Computed values

| Crystal | Space group | Case | Method | Result |
|---|---|---|---|---|
| LaSr3Pd | I4mm | - | HSE03 | wavenumber of the lowest-lying optical phonon at the Brillouin zone centre (negative if imaginary) 58.27 cm⁻¹ |
| Ca2O6PdZr | Fm-3m, no. 225 | - | MACE-MPA-0 (machine-learned potential) | wavenumber of the lowest-lying optical phonon at the Brillouin zone centre (negative if imaginary) -217.2 cm⁻¹ |
| B2Ga5P4Sb3 | R3m, no. 160 | - | HSE06 hybrid DFT | theoretical lowest direct bandgap 0.354 eV |
| Ti5Se4 | I4/m | at 7.5 GPa | HSE06 hybrid DFT | density of states N(E) averaged over approximately EF ± 0.2 eV 0.489 states/eV per atom |